Calculated properties

Q: What does harmonic transition-state theory on RPBE//rev-vdW-DF2 give for the reaction Ru(acac)2(CO)2* + O* → Ru(acac)(CO)2* + CH3C(O)2CHC(CH3)O* on Ru(10-15) (acac: acetylacetonate) (remark: a much lower path may exist; DFT didn't follow the whole path)?
A: The base-10 logarithm of the per-site forward rate constant in s⁻¹ at 200 °C and unit coverages is -5.6, the base-10 logarithm of the per-site forward rate constant in s⁻¹ at 300 °C and unit coverages is -2.4, the base-10 logarithm of the per-site forward rate constant in s⁻¹ at 400 °C and unit coverages is -0.1 and the log10 of the reverse rate constant in s⁻¹ at 300 °C, per site at unit coverages is -15.7.

Q: What does harmonic transition-state theory on rev-vdW-DF2 give for *BH<sub>2</sub>N(CH<sub>3</sub>)<sub>2</sub> → *BHN(CH<sub>3</sub>)<sub>2</sub> + *H over Mo(110) (remark: this method missed its lab check on barriers)?
A: The log10(k<sub>1</sub>/s⁻¹), forward step, T = 200 °C is 9.4, the log10(k<sub>1</sub>/s⁻¹), forward step, T = 300 °C is 10.2, the log10(k<sub>1</sub>/s⁻¹), forward step, T = 400 °C is 10.8, the log10 of the reverse rate constant in s⁻¹ at 300 °C, per site at unit coverages is 8.7 and the log10 of the reactive uptake coefficient per gas-surface collision at T = 300 °C is 0.0.

Q: What does harmonic transition-state theory on r2SCAN+rVV10//rev-vdW-DF2 give for the reaction TiF* → Ti* + F* on Si-terminated C49-TiSi2(021) (axes a < c < b) (remark: the same calculation in rev-vdW-DF2 missed its lab check on barriers)?
A: The log10(k<sub>1</sub>/s⁻¹), forward step, T = 200 °C is 1.1, the log10(k<sub>1</sub>/s⁻¹), forward step, T = 300 °C is 3.0, the log10(k<sub>1</sub>/s⁻¹), forward step, T = 400 °C is 4.4 and the log10 of the reverse rate constant in s⁻¹ at 300 °C, per site at unit coverages is 11.0.

Q: What does harmonic transition-state theory on optB88-vdW//rev-vdW-DF2 give for Al–I bond cleavage in Al(N(CH<sub>3</sub>)<sub>2</sub>)I* to give Al(N(CH<sub>3</sub>)<sub>2</sub>)* and I* on Al-terminated Al<sub>3</sub>Ti(110) (remark: the same calculation in rev-vdW-DF2 missed its lab check on barriers)?
A: The log10(k<sub>1</sub>/s⁻¹), forward step, T = 200 °C is 1.8, the log10(k<sub>1</sub>/s⁻¹), forward step, T = 300 °C is 3.6, the log10(k<sub>1</sub>/s⁻¹), forward step, T = 400 °C is 5.0 and the log10 of the reverse rate constant in s⁻¹ at 300 °C, per site at unit coverages is 10.3.

Task: estimate the harmonic transition-state theory on RPBE//rev-vdW-DF2 result for the loss of one Cl atom from adsorbed SiCl2CH3 to the W(110) surface, leaving SiClCH3* and Cl* (remark: further bonds break past the saddle).
Answer: log10(k<sub>1</sub>/s⁻¹), forward step, T = 200 °C 11.6, log10(k<sub>1</sub>/s⁻¹), forward step, T = 300 °C 11.8, log10(k<sub>1</sub>/s⁻¹), forward step, T = 400 °C 12.0 and log10 of the reverse rate constant in s⁻¹ at 300 °C, per site at unit coverages 8.5

Task: estimate the harmonic transition-state theory on rev-vdW-DF2 result for the reaction CHOH* → HCO* + H* on Si-terminated IrSi(011) (axes b < a < c) (remark: this method missed its lab check on barriers).
Answer: log10(k<sub>1</sub>/s⁻¹), forward step, T = 200 °C 7.4, log10(k<sub>1</sub>/s⁻¹), forward step, T = 300 °C 8.3, log10(k<sub>1</sub>/s⁻¹), forward step, T = 400 °C 8.9 and log10 of the reverse rate constant in s⁻¹ at 300 °C, per site at unit coverages 1.4

Task: estimate the harmonic transition-state theory on RPBE//rev-vdW-DF2 result for the reaction SiH<sub>3</sub>N(CH<sub>3</sub>)<sub>2</sub>* → N(CH<sub>3</sub>)<sub>2</sub>* + SiH<sub>3</sub>* on Si-terminated MnP-type RhSi(011) (axes b < a < c) (remark: it probably has a faster way to split).
Answer: log10(k<sub>1</sub>/s⁻¹), forward step, T = 200 °C 5.4, log10(k<sub>1</sub>/s⁻¹), forward step, T = 300 °C 6.8, log10(k<sub>1</sub>/s⁻¹), forward step, T = 400 °C 7.7, log10 of the reverse rate constant in s⁻¹ at 300 °C, per site at unit coverages 1.7 and log10 of the reactive uptake coefficient per gas-surface collision at T = 300 °C -6.9

Q: What does harmonic transition-state theory on r2SCAN+rVV10//rev-vdW-DF2 give for the reaction HCN* → CN* + H* on Al/Co-terminated CoAl(110) (remark: the same calculation in rev-vdW-DF2 missed its lab check on barriers; the slab's lower magnetic state isn't used)?
A: The log10(k<sub>1</sub>/s⁻¹), forward step, T = 200 °C is 3.9, the log10(k<sub>1</sub>/s⁻¹), forward step, T = 300 °C is 5.7, the log10(k<sub>1</sub>/s⁻¹), forward step, T = 400 °C is 6.9, the log10 of the reverse rate constant in s⁻¹ at 300 °C, per site at unit coverages is 3.7 and the log10 of the reactive uptake coefficient per gas-surface collision at T = 300 °C is 0.0.

Q: What does harmonic transition-state theory on RPBE//rev-vdW-DF2 give for the step in which adsorbed NH<sub>3</sub> and adsorbed O react to give adsorbed NH<sub>2</sub> and adsorbed OH on Ni/Si-terminated NiSi(111)?
A: The base-10 logarithm of the per-site forward rate constant in s⁻¹ at 200 °C and unit coverages is 6.7, the base-10 logarithm of the per-site forward rate constant in s⁻¹ at 300 °C and unit coverages is 7.7, the base-10 logarithm of the per-site forward rate constant in s⁻¹ at 400 °C and unit coverages is 8.3 and the log10 of the reverse rate constant in s⁻¹ at 300 °C, per site at unit coverages is 4.6.

Task: estimate the harmonic transition-state theory on RPBE//rev-vdW-DF2 result for *CFO → *CF + *O over Ir(111).
Answer: log10(k<sub>1</sub>/s⁻¹), forward step, T = 200 °C -7.2, log10(k<sub>1</sub>/s⁻¹), forward step, T = 300 °C -3.7, log10(k<sub>1</sub>/s⁻¹), forward step, T = 400 °C -1.3 and log10 of the reverse rate constant in s⁻¹ at 300 °C, per site at unit coverages -2.1

Q: What does harmonic transition-state theory on optB88-vdW//rev-vdW-DF2 give for *CH<sub>3</sub>N(C)CH<sub>2</sub>C → *CH<sub>3</sub>N(C)CHC + *H over Ni(111) (remark: the same calculation in rev-vdW-DF2 missed its lab check on barriers)?
A: The log10(k<sub>1</sub>/s⁻¹), forward step, T = 200 °C is 3.4, the log10(k<sub>1</sub>/s⁻¹), forward step, T = 300 °C is 5.0, the log10(k<sub>1</sub>/s⁻¹), forward step, T = 400 °C is 6.2 and the log10 of the reverse rate constant in s⁻¹ at 300 °C, per site at unit coverages is 4.0.

Task: estimate the harmonic transition-state theory on r2SCAN+rVV10//rev-vdW-DF2 result for breakdown of Al(C2H5)Cl2 already adsorbed on Al/Rh-terminated RhAl(110) into AlCl2* and C2H5* (remark: the same calculation in rev-vdW-DF2 missed its lab check on barriers).
Answer: log10(k<sub>1</sub>/s⁻¹), forward step, T = 200 °C 7.9, log10(k<sub>1</sub>/s⁻¹), forward step, T = 300 °C 8.6, log10(k<sub>1</sub>/s⁻¹), forward step, T = 400 °C 9.1, log10 of the reverse rate constant in s⁻¹ at 300 °C, per site at unit coverages 10.3 and log10 of the reactive uptake coefficient per gas-surface collision at T = 300 °C 0.0

Task: estimate the harmonic transition-state theory on rev-vdW-DF2 result for NH<sub>3</sub>* + Cl* → NH<sub>2</sub>* + HCl* over Rh(111) at an Cl precoverage of 6.0 per nm² (slab cell with a surface area of 1.01 nm²) (remark: this method missed its lab check on clean surfaces' barriers).
Answer: base-10 logarithm of the per-site forward rate constant in s⁻¹ at 200 °C and unit coverages -7.0, base-10 logarithm of the per-site forward rate constant in s⁻¹ at 300 °C and unit coverages -3.7, base-10 logarithm of the per-site forward rate constant in s⁻¹ at 400 °C and unit coverages -1.3 and log10 of the reverse rate constant in s⁻¹ at 300 °C, per site at unit coverages 7.7

Task: estimate the harmonic transition-state theory on optB88-vdW//rev-vdW-DF2 result for the splitting of Ta(CH<sub>3</sub>)F<sub>4</sub>* into TaF<sub>4</sub>* and CH<sub>3</sub>* on the Al<sub>3</sub>Ta(110) surface with aluminum as the outermost layer (remark: the same calculation in rev-vdW-DF2 missed its lab check on barriers).
Answer: log10(k<sub>1</sub>/s⁻¹), forward step, T = 200 °C 9.5, log10(k<sub>1</sub>/s⁻¹), forward step, T = 300 °C 10.1, log10(k<sub>1</sub>/s⁻¹), forward step, T = 400 °C 10.4 and log10 of the reverse rate constant in s⁻¹ at 300 °C, per site at unit coverages 7.7

Q: What does harmonic transition-state theory on rev-vdW-DF2 give for the reaction Hacac* → acac* + H* on Al-terminated θ-CuAl2(001) (Hacac: acetylacetone (enol), acac: acetylacetonate) (remark: this method missed its lab check on barriers)?
A: The log10(k<sub>1</sub>/s⁻¹), forward step, T = 200 °C is 11.9, the log10(k<sub>1</sub>/s⁻¹), forward step, T = 300 °C is 12.1, the log10(k<sub>1</sub>/s⁻¹), forward step, T = 400 °C is 12.3 and the log10 of the reactive uptake coefficient per gas-surface collision at T = 300 °C is 0.0.

Q: What does harmonic transition-state theory on rev-vdW-DF2 give for C<sub>2</sub>H<sub>5</sub>(ads) → C<sub>2</sub>H<sub>4</sub>(ads) + H(ads) on RuAl(100) (Al termination, Al precoverage 9.3 nm⁻²) (slab cell with a surface area of 1.07 nm²) (remark: this method missed its lab check on clean surfaces' barriers)?
A: The log10(k<sub>1</sub>/s⁻¹), forward step, T = 200 °C is -2.7, the log10(k<sub>1</sub>/s⁻¹), forward step, T = 300 °C is -0.2, the log10(k<sub>1</sub>/s⁻¹), forward step, T = 400 °C is 1.7 and the log10 of the reverse rate constant in s⁻¹ at 300 °C, per site at unit coverages is 3.3.

Q: What does harmonic transition-state theory on r2SCAN+rVV10//rev-vdW-DF2 give for surface decomposition of CH<sub>2</sub>CHC* to CHCHC* + H* on the Si termination of TaSi<sub>2</sub>(10-12) (remark: the same calculation in rev-vdW-DF2 missed its lab check on barriers; the surface itself rearranges)?
A: The log10(k<sub>1</sub>/s⁻¹), forward step, T = 200 °C is 6.8, the log10(k<sub>1</sub>/s⁻¹), forward step, T = 300 °C is 7.9, the log10(k<sub>1</sub>/s⁻¹), forward step, T = 400 °C is 8.6 and the log10 of the reverse rate constant in s⁻¹ at 300 °C, per site at unit coverages is 3.9.

Task: estimate the harmonic transition-state theory on RPBE//rev-vdW-DF2 result for decomposition of adsorbed COOH to adsorbed CO and adsorbed OH on Co/Si-terminated CoSi(100) (remark: the saddle is mainly another motion than the bond's breaking).
Answer: log10(k<sub>1</sub>/s⁻¹), forward step, T = 200 °C 8.0, log10(k<sub>1</sub>/s⁻¹), forward step, T = 300 °C 9.0, log10(k<sub>1</sub>/s⁻¹), forward step, T = 400 °C 9.7 and log10 of the reverse rate constant in s⁻¹ at 300 °C, per site at unit coverages -3.6

Q: What does harmonic transition-state theory on RPBE//rev-vdW-DF2 give for surface decomposition of MoBr<sub>2</sub>* to MoBr* + Br* on the Si termination of Mo<sub>3</sub>Si(110)?
A: The log10(k<sub>1</sub>/s⁻¹), forward step, T = 200 °C is 10.5, the log10(k<sub>1</sub>/s⁻¹), forward step, T = 300 °C is 10.9, the log10(k<sub>1</sub>/s⁻¹), forward step, T = 400 °C is 11.2 and the log10 of the reverse rate constant in s⁻¹ at 300 °C, per site at unit coverages is 10.9.